DFT results

r2SCAN on r2SCAN+rVV10 geometries gives a surface W atom (bonded to 10 W, and to Cl of the adsorbate; level with the adsorbate-free surface's top heavy atom; one of 2 alike) beside the adsorbed product of the step HfCl4 → HfCl3* + Cl* on pristine W(110) (coverage 0.88 per nm²) (remark: the product may have lower forms) a net Bader charge of the tungsten atom in the ground state of 0.10 e and a Q_Bader of W (final state, incl. core-hole charge) of -0.46 e.